Simulation summary

trigonal Ca2Zn6Si3 (calcium zinc silicide) [P31m], Zn_{Ca}^{0}, relative to the pure elements, supercell of 33 atoms by DFT-LDA (remark: doubtful: it includes the strain energy of another functional's geometry) → formation energy 3.58 eV
monoclinic Bi5SbS4Te5 [Cm], sheet, 1L by SG4 → ionization potential 5.65 eV
tetragonal AgAlO2 (silver aluminum oxide) [I-42d], Ag_{i}^{0}, relative to the pure elements, supercell of 32 atoms by r2SCAN meta-GGA → formation energy 3.41 eV
triclinic Ni12P5 (nickel phosphide) [P-1], Ni_{P}^{0} (10-fold site), 34-site supercell by DFT-LDA → density of states within about 0.4 eV of the Fermi level 0.672 states/eV per atom
rhombohedral CoPdGe4 (cobalt palladium germanide) [R-3m], Pd_{Co}^{0}, relative to the pure elements, supercell of 24 atoms by r2SCAN meta-GGA → formation energy 0.01 eV
Ru4CuAl5 [P4/mmm], (110) surface, 8.5 Å film by DFT (PBEsol) → density of states within about 0.2 eV of the Fermi level 0.705 states/eV per atom
tetragonal intermetallic MgSc4Ag [P4/mmm] by PET-OMat-S (machine-learned potential) → volume 23.1 Å³/atom
monoclinic intermetallic Ir3Rh15Al17Ga [Cm] by HSE06 hybrid DFT → density of states within about 0.4 eV of the Fermi level 0.228 states/eV per atom
TiP2O6F2 [P-3m1] by rVV10 → volume 13.0 Å³/atom
Sr2ScSbO6, (010) film, around 11 Å in thickness by HSE06 hybrid DFT → computed smallest direct gap 3.749 eV
CaSe2O5 [C2/c] by r2SCAN+D3(BJ) (remark: doubtful) → electron effective mass 2.02 m_e
trigonal HfTiN (hafnium titanium nitride) [P3m1] by PET-OMat-S (machine-learned potential) → shear modulus (Hill average) 77.76 GPa, Young's modulus (Hill average) 200.9 GPa, elastic constant C11 318.8 GPa, elastic constant C12 78.82 GPa, elastic constant C13 82.66 GPa, elastic constant C33 320.1 GPa
hexagonal intermetallic MgZr6Bi2(10-10) surface [P-62m], 20.2-Å-thick slab by DFT-LDA → work function 3.33 eV
tetragonal intermetallic NbRu5Al4 [P4/mmm] by DFT (PBEsol) → volume 13.7 Å³/atom
cubic NaCrF6 (sodium chromium fluoride) [Fm-3m], (001) surface plane, 8.1-Å-thick slab by r2SCAN-L → magnetic moment 0.12 μB/atom
hexagonal NaGeP(11-20) surface [P63mc], 10.9-Å-thick slab by r2SCAN meta-GGA → ionization potential 3.70 eV
CrB-type ScSi(100) surface, 5.9-Å-thick slab by r2SCAN+D3(BJ)-ATM → work function 4.01 eV
hexagonal intermetallic YPt2Al3 [P6/mmm], Ni_{Al}, 1 in every 18 substituted by r2SCAN meta-GGA → density of states within about 0.4 eV of the Fermi level 0.406 states/eV per atom
cubic intermetallic ZnCu [Fd-3m] by DFT (PBEsol) → density of states within about 0.4 eV of the Fermi level 0.272 states/eV per atom
monoclinic intermetallic HfLi2Au2Hg [Cm] by AM05 → formation energy -0.36 eV/atom
hexagonal Mn4AuC2As(11-20) surface [P-6m2], 7.4-Å-thick slab by DFT (PBEsol) → magnetic moment 1.11 μB/atom
trigonal intermetallic Pt2NiAgAl6 [P3m1] by DFT (PBEsol) (remark: without LO-TO splitting) → highest zone-center phonon 383 cm-1
rhombohedral Cd4ZnSSe4 [R3m] by r2SCAN meta-GGA → electron effective mass 0.11 m_e
monoclinic CaV2O6 (calcium vanadium oxide) [C2/m], C_{O} (site 3 of 3), 1 in every 18 substituted by DFT (PBEsol) → substitution energy 8.63 eV